{"formula": "Cr2 Si3 Y2", "sg": "C2/m", "xc": "vdW-DF3-opt1", "mean density of states in a window of roughly ±0.2 eV centred on EF [states/eV per atom]": 0.706}
{"formula": "Fe2 Nb1", "sg": "Fd-3m", "xc": "WC", "mean density of states in a window of roughly ±0.2 eV centred on EF [states/eV per atom]": 1.336, "spin polarization near the Fermi level [%]": -0.61, "largest on-site spin moment [μ_B]": 0.963}